Simulation summary

| formula | system | functional | remark | solution energy relative to bulk Ni [eV] | E<sub>sol</sub> (ref. free Ni atom) [eV] |
|---|---|---|---|---|---|
| added nickel atom in amorphous SiO<sub>2</sub> of low density | q = +2, midgap Fermi level, mean over the most stable site in each supercell | r²SCAN+rVV10 on r²SCAN geometries | not checked against measurements; the glass is a bond-switching model | 4.31 | -0.53 |